Crystal; Space group; Functional; Remark; Highest zone-center phonon frequency [cm⁻¹]
CdTiP2O8; C2/m; MACE-MPA-0 (machine-learned potential); without LO-TO splitting; 1102